single gas-phase pair of neutral Cr and Kr atoms, lowest potential curve found, separated-atom asymptote set to zero / scalar-relativistic CCSD(T) (remark: not checked against measurements) / interaction energy (1.8 Å apart): 5.463 eV / interaction energy (2 Å apart): 2.630 eV / interaction energy (2.2 Å apart): 1.230 eV / interaction energy (2.4 Å apart): 0.599 eV / interaction energy (2.6 Å apart): 0.309 eV / interaction energy (2.8 Å apart): 0.167 eV
single gas-phase pair of neutral N and Ni atoms, lowest potential curve found, separated-atom asymptote set to zero / scalar-relativistic MP2 (remark: not checked against measurements) / interaction energy (0.9 Å apart): 32.45 eV / interaction energy (1 Å apart): 17.31 eV / interaction energy (1.1 Å apart): 8.034 eV
single gas-phase pair of neutral Si and Mn atoms, lowest potential curve found, separated-atom asymptote set to zero / scalar-relativistic CCSD(T) (remark: not checked against measurements) / interaction energy (0.45 Å apart): 978.1 eV / interaction energy (0.5 Å apart): 725.4 eV / interaction energy (0.6 Å apart): 426.7 eV / interaction energy (0.7 Å apart): 266.5 eV / interaction energy (0.8 Å apart): 164.5 eV / interaction energy (0.9 Å apart): 99.53 eV
single gas-phase pair of neutral Y and Ta atoms, lowest potential curve found, separated-atom asymptote set to zero / scalar-relativistic MP2 (remark: not checked against measurements) / interaction energy (0.4 Å apart): 6596.6 eV / interaction energy (0.45 Å apart): 4646.1 eV / interaction energy (0.5 Å apart): 3296.3 eV / interaction energy (0.6 Å apart): 1718.6 eV / interaction energy (0.7 Å apart): 972.3 eV / interaction energy (0.8 Å apart): 580.8 eV
single gas-phase pair of neutral H and As atoms, lowest potential curve found, separated-atom asymptote set to zero / scalar-relativistic Hartree-Fock (remark: not checked against measurements) / interaction energy (0.05 Å apart): 6444.0 eV / interaction energy (0.07 Å apart): 4044.0 eV / interaction energy (0.1 Å apart): 2377.1 eV / interaction energy (0.125 Å apart): 1663.5 eV / interaction energy (0.15 Å apart): 1216.2 eV / interaction energy (0.2 Å apart): 700.1 eV
single gas-phase pair of neutral H and Cd atoms, lowest potential curve found, separated-atom asymptote set to zero / scalar-relativistic LDA (remark: not checked against measurements) / interaction energy (0.6 Å apart): 61.46 eV / interaction energy (0.7 Å apart): 35.85 eV / interaction energy (0.8 Å apart): 21.51 eV / interaction energy (0.9 Å apart): 12.94 eV / interaction energy (1 Å apart): 7.592 eV / interaction energy (1.1 Å apart): 4.182 eV
an isolated pair of neutral F and Pb atoms, lowest electronic state found, relative to the separate atoms / scalar-relativistic MP2 (remark: not checked against measurements) / interaction energy (0.8 Å apart): 229.4 eV
single gas-phase pair of neutral As and Pt atoms, lowest potential curve found, separated-atom asymptote set to zero / scalar-relativistic CCSD(T) (remark: not checked against measurements) / interaction energy (0.5 Å apart): 3062.3 eV / interaction energy (0.6 Å apart): 1600.7 eV / interaction energy (0.7 Å apart): 896.0 eV / interaction energy (0.8 Å apart): 533.5 eV / interaction energy (0.9 Å apart): 329.2 eV / interaction energy (1 Å apart): 205.9 eV